Computed values

Task: estimate the dielectric-dependent r2SCAN hybrid on r2SCAN geometries result for Be substituting for Si at the 90° Si-core basal Shockley partial in SiC (P63mc) (4H polytype, Burgers vector 1/3⟨1-100⟩, line along ⟨11-20⟩, glide plane (0001), core structure: glide set, with the double-period reconstruction, one defect per 12.3 Å of line) (remark: the same calculation in r2SCAN missed its lab check in Si).
Answer: defect–dislocation binding energy at midgap E_F, q = 0 at the core and q = -2 in the bulk, positive for attraction 2.01 eV